Computed values

rVV10 predicts that ordered AlClI1.5Br0.5 (space group P1) has a compression modulus of 18 GPa.
DFT (PBEsol) predicts that Ag2GeS3 (space group Cc) has a compression modulus of 62 GPa.
MACE-MPA-0 (machine-learned potential) gives In3NAsSb (space group P3m1) a compression modulus of 53 GPa.
DFT (PBEsol) predicts that ordered Rb0.75K0.25BrF (space group Amm2) has a compression modulus of 22 GPa.
PET-OMat-S (machine-learned potential) predicts that LaRuSn (space group P4/nmm) has a compression modulus of 65 GPa.
MACE-MPA-0 (machine-learned potential) predicts that Cs2K2OIBr (space group I4mm) has a compression modulus of 11 GPa.
DFT (PBEsol) gives Lu2Se3 (lutetium(III) selenide) (space group C2/m) a compression modulus of 47 GPa.
MACE-MPA-0 (machine-learned potential) gives ordered Zn0.5Cd0.5Al0.5Ga1.5O4 (space group P-1) a compression modulus of 172 GPa.
HISS gives TaW5 (space group Cmmm) a compression modulus of 327 GPa.
PET-MAD-S 1.6 (machine-learned potential) predicts that Cu3PTe4 (space group P-43m) has a compression modulus of 55 GPa.
hybrid DFT (HSE06) predicts that La2PtNiB2N2 (space group P-4m2) has a compression modulus of 170 GPa.
MACE-MPA-0 (machine-learned potential) predicts that ZnCo3Ge2 (space group P6/mmm) has a compression modulus of 149 GPa.